Computed values

r²SCAN+rVV10 run on Mo1 Se1 Te3 Ti1 (C2/m) finished: V/N = 24.8 Å³/atom
DFT (PBEsol) run on Cs3TaPo4 (I-43m) finished: V/N = 48.5 Å³/atom